* one added water molecule (whole or as two hydroxyls) in amorphous InGaZnO4 of low density (5.53 g/cm³), at a site beside a void where it rests at charge 0 as two hydroxyls, with O bonded to In at 2.14 Å, In at 2.21 Å, In at 2.26 Å, and O bonded to In at 2.14 Å, In at 2.20 Å: DFT-r2SCAN (remark: a learned potential made the glass; not checked against measurements, and a related check on crystals missed; one site in one model; includes a lasting rearrangement of the glass) energy as two hydroxyls less that as the whole molecule -0.58 eV